Simulation summary

| Formula | Case | Theory | Remark | Isotropic ¹¹⁵In hyperfine coupling [MHz] | Principal ¹¹⁵In hyperfine value (smallest in size) [MHz] | Principal ¹¹⁵In hyperfine value (middle in size) [MHz] | Principal ¹¹⁵In hyperfine value (largest in size) [MHz] |
|---|---|---|---|---|---|---|---|
| a-InGaZnO4 (cooling rate 270 K/ps) | In atom (neighbours O at 2.11, 2.13, 2.16, 2.17, 2.30 and 2.35 Å; nearest metal Zn at 3.06 Å; 4.73 Å from the defect) at an O vacancy holding one H (charge 0; as H on metal; the missing O was bonded to 2 In and 1 Ga; nearest metals Ga at 1.7 Å, In at 2.3 Å, In at 3.3 Å, Ga at 3.5 Å and Zn at 3.7 Å) | HSE06 on r²SCAN geometries | not checked against measurements; a learned potential made the glass; this method's Ga and In couplings were 30 to 70% too small in two measured radicals; the isotropic part lacks core polarization; this form is never the stable one in HSE06 | 60.9 | 58.8 | 59.0 | 64.7 |